compound & case & method & remark & result \\
\hline
Si_3≡C• defect near the interface of SiO$_2$ on the polar faces of 4H-SiC & 0.8 Å into the 4H-SiC from interface 2, the C face, (000-1), of 4H-SiC against SiO2, total charge 0, reaction: C• + H2 → C-H + H & r2SCAN meta-GGA & one path at one site in one model; the same calculation in HSE06 missed its lab check & energy of the initial state relative to the neutral dangling bond alone and H2 in the gas 0.00 eV; energy of the transition state relative to the neutral dangling bond alone and H2 in the gas 0.66 eV; energy of the final state relative to the neutral dangling bond alone and H2 in the gas 0.22 eV; reaction energy from separated reactants to separated products 0.29 eV \\
silicon dangling bond with three oxygen back bonds near the interface between SiO$_2$ and Si(001) (model 2) & 2.6 Å into the amorphous SiO2 from interface 1, total charge 0, reaction: Si• + H2 → Si-H + H & r2SCAN meta-GGA & one path at one site in one model; the reactants have a lower arrangement; the same calculation in HSE06 missed its lab check & energy of the initial state relative to the neutral dangling bond alone and H2 in the gas 0.26 eV \\